Formula	System	Functional	d_min(Mo–F), q = +4 [angstrom]	Mo dopant offset from the lattice site at q = +4 [angstrom]	d_min(Mo–F), q = +3 [angstrom]	Mo dopant offset from the lattice site at q = +3 [angstrom]	d_min(Mo–F), q = +2 [angstrom]	Mo dopant offset from the lattice site at q = +2 [angstrom]
rutile magnesium difluoride	Mo_{Mg}	DD-RSH-CAM	1.83	0.83	1.81	0.01	1.91	0.00